Calculated properties

* In₃NPAs (P3m1), P = 1 GPa: r²SCAN a 3.985 Å, cell parameter along the c axis 9.904 Å, mass per unit volume 5.660 g/cc, average nearest-neighbor distance 2.368 Å, minimum first-shell distance around As 2.554 Å, first-shell As bond distance (max.) 2.605 Å
* stannite Cu2ZnGeS4 (I-42m): PET-OMAD-S (machine-learned potential) formation energy -0.49 eV atom⁻¹
* NiAs-type IrSn (P6₃/mmc), +0.5% biaxial strain parallel to (112̄0): r²SCAN electronic density of states near the Fermi level (within about 0.2 eV) 0.361 states/eV per atom, mean Fermi speed 8.418 10⁵ m/s, energy relative to the unstrained structure 0.649 meV atom⁻¹, average in-plane normal stress (+ tensile, − compressive) 1.040 GPa
* CdHg₂Te₃ (Cmc2₁): HSE06 average volume per atom 35.4 Å³ per atom
* PdNiGe (P4/nmm), +0.5% uniaxial strain along [110]: LDA (VWN) theoretical VBM–CBM gap 0.00 eV
* Sr4Mg2SbAs3 (Cm): HSE06 theoretical VBM–CBM gap 1.53 eV
* Sr₂SiGeN₄ (I4̄): SevenNet-l3i5 (machine-learned potential) average volume per atom 14.1 Å³ per atom
* Ta₂GaC MAX phase (P6₃/mmc), uniaxial [11̄00] strain of +2.4%, laterally clamped: r²SCAN electronic density of states near the Fermi level (within about 0.2 eV) 0.387 states/eV per atom, energy relative to the unstrained structure 8.516 meV atom⁻¹, uniaxial tensile stress (negative in compression) 7.702 GPa
* MgCu₂SnTe₃Se (Cm): HSE06 average volume per atom 28.6 Å³ per atom
* NaCa₂AsO (P4/mmm): SOGGA B_0 63 GPa
* ottemannite Sn₂S₃ (Pnma), -0.5% biaxial strain parallel to (001): HSE06 theoretical lowest direct band-gap energy E_dir 1.351 eV
* TiAl3-type Pd₃In, -1% biaxial strain parallel to (110): r2SCAN+SOC electronic density of states near the Fermi level (within about 0.2 eV) 0.368 states/eV per atom, mean Fermi speed 7.123 10⁵ m/s, energy relative to the unstrained structure 2.017 meV atom⁻¹, average in-plane normal stress (+ tensile, − compressive) -1.999 GPa
* Cr₂AlGaS₆ (Cm): r2SCAN+rVV10 total magnetic moment per atom 0.60 μB per atom
* Mg₂ZrS₃O (Cm): r²SCAN a 14.32 Å, unit-cell parameter b 3.639 Å, cell parameter along the c axis 5.784 Å, mass per unit volume 2.805 g/cc, average nearest-neighbor distance 2.240 Å, conventional-cell β 98.05 degrees
* Mo₂SiGe (Cmmm): r²SCAN mass per unit volume 8.181 g/cc, average nearest-neighbor distance 2.527 Å, a 3.297 Å, unit-cell parameter b 4.616 Å, cell parameter along the c axis 7.805 Å, mean bond length between the Mo site and its 12 nearest neighbours 2.805 Å
* CsCl-type HfNi: HISS theoretical VBM–CBM gap 0.00 eV
* PtAg2Cu3 (P-6m2): EAM (force field) elastic stiffness coefficient c44 25.70 GPa, polycrystalline Poisson's ratio ν (Hill average) 0.359, speed of sound (longitudinal, polycrystalline) 3.640 km/s, polycrystalline transverse sound velocity 1.708 km/s, θ_D from elastic constants 236.4 K
* La2ScRhZn2 (I4/mmm): r2SCAN+D3(BJ) electronic density of states near the Fermi level (within about 0.4 eV) 0.801 states/eV per atom
* Zr₅Hg (P4/mmm), at the lattice parameters of Zr₅Zn: PBEsol lowest optical phonon frequency at Γ (imaginary shown as negative) 55.04 1/cm
* LaMo₂Si₂C (P4/mmm): RPA@r2SCAN formation energy -0.46 eV atom⁻¹
* Ba₄SeTe₃ (Cmmm): PBEsol harmonic mean of the directional hole effective masses 0.415 m_e, isotropic shear modulus μ (Hill approximation) 18.89 GPa, modulus of elasticity (Hill average) 47.76 GPa, polycrystalline Poisson's ratio ν (Hill average) 0.264, speed of sound (longitudinal, polycrystalline) 3.357 km/s
* CaPd₂Ga₃ (P6/mmm): HSE06 (remark: doubtful: it includes the strain energy of another functional's geometry) formation energy -0.75 eV atom⁻¹
* Ga4SSe3Te2 (R3m): r2SCAN+D3(BJ) electronic density of states near the Fermi level (within about 0.2 eV) 0.244 states/eV per atom
* Ti₃RhPt₂ (P4/mmm): PBEsol ρλ figure of merit for c-axis transport 7.162 10⁻¹⁶ Ω m², polycrystalline Poisson's ratio ν (Hill average) 0.343, speed of sound (longitudinal, polycrystalline) 5.141 km/s, polycrystalline transverse sound velocity 2.514 km/s, θ_D from elastic constants 342.4 K